DD-PBE0 on HSE06 geometries predicts that a nearest-neighbor N_C–Cl_C pair in 4H-SiC (4H polytype, charge -1, spin 1/2, on the hexagonal site of C and the hexagonal site of C, about C1 symmetry, nucleus: Si with 3 C at 1.83 to 1.84 Å and 1 Cl at 2.43 Å, with the most spin) (remark: the isotropic part lacks core polarization) has an A_iso(²⁹Si) of -91.5 MHz and a ²⁹Si anisotropic HFCC A_aniso (A∥ = A_iso + 2A_aniso) of -39.1 MHz.